Simulation summary

Crystal  Space group  System  Functional  Remark  Result
Bi₂S₂Se  -  neutral Bi on the S site in a sheet, 35-atom cell, from the pure elements  MACE-MPA-0 (machine-learned potential)  -  formation enthalpy 1.1 eV
Ti₄FeZn (101) surface  P4/mmm  11.3 Å film  DFT (r2SCAN)  doubtful: it includes the strain energy of another functional's geometry  surface energy γ 2.3 J m⁻²
WMoSe₂Te₂  C2/m  ultrathin sheet, 2 layers  DFT (LDA)  -  ionisation energy 4.4 eV
V₃Pd₂  I4/mmm  neutral vanadium vacancy (13-fold site), 25-atom cell, V-rich  hybrid DFT (HSE06)  doubtful: it includes the strain energy of another functional's geometry  formation enthalpy 2.5 eV
HfZrTaS6  P312  -  DFT (PBEsol)  -  N(E) within ~0.4 eV of EF 0.388 states/eV per atom
arsenopyrite-type FeAsTe  -  -  HSEsol  -  computed lowest direct bandgap 1.630 eV
SrZrPI  R3m  -  v2-sregTM  -  N(E) within ~0.2 eV of EF 0.415 states/eV per atom; ⟨vF⟩ 1.590 10⁵ m/s
BeSiAs2  Pmn21  -  PBEsol0  -  cell volume per atom 19 Å^3/atom